Computed values

Compound  Space group  Case  Method  Remark  Result
MgHg2STe2  Cm  -  HLE16  doubtful  directionally averaged hole effective mass (harmonic mean) 0.293 m₀
Ba2FeF6  I4/mmm  spins ferromagnetic  r²SCAN  doubtful  cell length c 15.43 angstrom
Au₄Li₃NaBr₈  R3̄m  -1.2% isotropic strain within the (0001) plane  r2SCANh  -  calculated minimum vertical band gap 3.870 eV
RuPt2NiAl4  Cmmm  +2% biaxial strain in the (010) plane  r²SCAN  -  unit-cell edge length a 5.853 angstrom; b-axis lattice constant 11.76 angstrom; cell length c 3.132 angstrom; theoretical density 10.13 g/cm3; mean distance to the closest neighbouring atom 2.564 angstrom; shortest bond length from Ru to its first coordination sphere 2.568 angstrom